Simulation summary

Calculations on γ-GaSe (R3m) (+0.8% biaxial strain in the (0001) plane) with PBE+D3(BJ) yield a lattice strain perpendicular to the (0001) planes of -0.539 %.

With rev-vdW-DF2, we obtain for BrINi (R3m) (+1.5% biaxial strain in the (0001) plane) a lattice strain perpendicular to the (0001) planes of -0.961 %.